Computed values

1. reduced-density amorphous InGaZnO4 (ρ = 5.24 g cm⁻³), O atom (bonded to 2 Ga and 1 Zn; 3.43 Å from the defect) at interstitial H (charge -1; as a hydroxyl; nearest metals Ga at 2.4 Å, Zn at 2.5 Å, Ga at 2.6 Å, Zn at 2.6 Å and Zn at 3.0 Å): DFT (r2SCAN) (remark: such values missed their lab check; a learned potential made the glass; metals trap two of the electrons, and in HSE06 such forms are almost never as stable as charge +1; includes a lasting rearrangement of the glass) electric quadrupole coupling constant C_Q of the O-17 nucleus -3.97 MHz, electric field gradient asymmetry parameter 0.59